Computed values

G0W0 with spin-orbit coupling predicts that PbS2 (P-3m1) has a calculated energy gap of 0.80 eV. DFT (r2SCAN) predicts that Cu2SiS3 (Imm2, #44) (no spin) has a calculated energy gap of 0.41 eV. Experimentally, Cu2SiS3 (phase not stated) has a band gap of 2.56 eV.